First-principles data

Formula	Symmetry	Case	Functional	Remark	Work function φ [eV]
rhombohedral silicon monotelluride (SiTe)	No. 166	nanosheet, 3 layers thick	DFT-r2SCAN	doubtful	3.88
tetragonal SrCaSi$_{4}$	No. 119	(1 0 0) face, slab thickness = 4.3 Å	DFT-r2SCAN	-	3.19
B19 MoRh	-	(0 0 1) face, slab thickness = 4.8 Å	DFT-HSE06	-	5.06
tetragonal VNi	No. 123	(1 1 0) face, slab thickness = 8.8 Å	DFT (LDA)	-	4.52
Sc$_{2}$CoGa	-	(110) slab, ≈9 Å thick, Ga → Ru substitution at the outermost Ga sites	DFT-PBEsol	-	3.79
tetragonal Ir$_{3}$RhIn$_{4}$	No. 139	(1 0 0) face, slab thickness = 9.1 Å	DFT-r2SCAN	-	4.77
rhombohedral AgCu$_{3}$Ni$_{2}$Sn$_{2}$	No. 166	(11$\bar{2}$0) face, slab thickness = 10.7 Å	DFT (LDA)	-	4.85
orthorhombic trinickel phosphide (Ni$_{3}$P)	No. 63	(0 0 1) face, slab thickness = 13.1 Å	DFT-HSE06	-	4.13